First-principles data

Calculations on Bi₂CN₂O₂ (space group P3̄m1) with GGA-PBEsol yield a V/N of 15.5 Å3/atom.
With rVV10, we obtain for NiAgCu5 (space group R3m) a density of states within about 0.2 eV of the Fermi energy of 0.438 states/eV per atom.